Computed values

HSE06 predicts that orthorhombic PbSiCSn (space group #25) has a calculated band gap of 0.0 eV.
r²SCAN gives orthorhombic Sc8Ru6CoRh (space group #65) (+3% uniaxial deformation along [010]) a calculated band gap of 0.0 eV.
HSE06 predicts that tetragonal La2TiZnAs2O2 (space group #115) (+1.5% uniaxial deformation along [100]) has a calculated band gap of 0.0 eV.
AM05 predicts that rhombohedral Sc2O3 (space group #148) has a calculated band gap of 4.2 eV. As measured, Sc2O3 (Ia-3) has a band gap of 6.0 eV (approximate).
mBEEF gives Ni2CuAl (space group P4/mmm) a calculated band gap of 0.0 eV.
SCAN+rVV10 predicts that hexagonal Mg4IrPtAl2 (space group #187) ((0001) in-plane biaxial strain of +2%) has a calculated band gap of 0.0 eV.
r²SCAN predicts that Cu2GeSe3 (space group Cmc21) (-1.5% biaxial strain in the (010) plane) has a calculated band gap of 0.2 eV. Experiment gives unstrained Cu2GeSe3 (tetragonal) a band gap of 0.79 eV (77 K, photoconductivity).
r²SCAN predicts that trigonal PdAuAl2 (space group #164) has a calculated band gap of 0.0 eV.